Simulation summary

Crystal; Case; Method; Shortest Sn-O distance (center to ligand) [Å]; Longest Sn-O distance (center to ligand) [Å]; Smallest O-Sn-O angle [degrees]; Largest O-Sn-O angle [degrees]
gaseous Sn(OEt)4⁻; doublet, anion of: tetraethoxotin; ωB97X-D3(BJ); 2.014; 2.086; 91; 173